Task: estimate the LDA on r2SCAN+rVV10 geometries result for an unsupported 8-cation-layer HfO2 (011) slab cleaved from the antipolar Pbca phase (indexed with a = 10.0 Å, b = 5.2 Å, c = 5.0 Å, coverage of 6 H2O per 72 Å² on each surface) (remark: not checked against measurements; some molecules are loosely bound and turn easily; sensitive to the arrangement of H).
Answer: absolute difference in E_vac between the top and bottom surfaces 0.00 eV